Computed values

Within vdW-DF-C09, Ru5CuAl6 in Immm is found to have a density of states within about 0.4 eV of the Fermi energy of 0.544 states/eV per atom.
Within HSE06 hybrid DFT, a neutral Pd antisite on the Se site in Zn$_{2}$Pd$_{8}$Se in P4/mmm (supercell of 44 atoms) is found to have a density of states within about 0.4 eV of the Fermi energy of 0.578 states/eV per atom.
Within r²SCAN+rVV10, Ga$_{4}$NiPd$_{2}$Ca in R-3m is found to have a density of states within about 0.4 eV of the Fermi energy of 0.371 states/eV per atom.
Mo substituting for Ta (site 1 of 2) in 6R-TaS2 in R3m (1 in 8) was studied in r²SCAN+D3(BJ) (remark: doubtful: the cells may differ in a second way, such as a distortion that only some of them made, so their differences needn't come from the stated change), where its density of states within about 0.4 eV of the Fermi energy equals 0.531 states/eV per atom.
A Sc-on-Zr substitution (site 1 of 2) in Zr$_{4}$C$_{2}$SbS in P-6m2 (1 of 16 replaced) was studied in DFT-LDA, where its density of states within about 0.4 eV of the Fermi energy equals 0.400 states/eV per atom.
Ge$_{2}$BiInTe$_{5}$ in P3m1 was studied in DFT-LDA, where its density of states within about 0.4 eV of the Fermi energy equals 0.312 states/eV per atom.
Within GGA-PBEsol, an In-on-Au substitution in A15 AuTa$_{3}$ (1 of 8 replaced) is found to have a density of states within about 0.4 eV of the Fermi energy of 1.080 states/eV per atom.
Within HSEsol, a neutral vacant S site (site 1 of 2) in Hf$_{4}$S$_{2}$Se$_{5}$Te in P3m1 (supercell of 48 atoms) is found to have a density of states within about 0.4 eV of the Fermi energy of 0.169 states/eV per atom.
A neutral Ga vacancy in Ca3Pd2Ga3Ge in P31m (27-atom cell) was studied in rev-vdW-DF2, where its density of states within about 0.4 eV of the Fermi energy equals 0.417 states/eV per atom.
Within r2SCAN meta-GGA, a neutral vacant Sn site in SnIn$_{3}$Cu$_{4}$ in Pmm2 (supercell of 32 atoms) is found to have a density of states within about 0.4 eV of the Fermi energy of 0.316 states/eV per atom.
Within r2SCAN meta-GGA, Re substituting for Sb in Cu3SbSe4 in I-42m (1 in 4) is found to have a density of states within about 0.4 eV of the Fermi energy of 0.343 states/eV per atom.
Within GGA-PBEsol, Hf2CSn in R-3m is found to have a density of states within about 0.4 eV of the Fermi energy of 0.461 states/eV per atom.